First-principles data

Task: estimate the r2SCAN meta-GGA result for the (001) surface of Li2AlO(BO3) in P21/c (ending in O over B, from the bulk band edges).
Answer: ionization energy 6.69 eV